Simulation summary

Compound & Symmetry & Method & Theoretical energy gap [eV] \\
\hline
MoPbO$_4$ & P2$_1$3, No. 198 & DFT-LDA & 4.1 \\